Computed values

We ran DFT (LDA) on ordered In₀.₈₇₅Ga₀.₁₂₅As in Pm and found that its unit cell dimension a is 7.329 angstrom, its cell parameter along the b axis is 4.233 angstrom, its lattice parameter c is 14.04 angstrom, its density ρ is 5.702 g/cm^3, its average nearest-neighbor distance is 2.566 angstrom and its β (conventional cell) is 100.0 degrees. We ran DFT-PBE on GeSi₃TaTi in C2 and found that its unit cell dimension a is 4.872 angstrom, its cell parameter along the b axis is 8.432 angstrom, its lattice parameter c is 4.973 angstrom, its density ρ is 7.176 g/cm^3, its average nearest-neighbor distance is 2.570 angstrom and its β (conventional cell) is 119.1 degrees.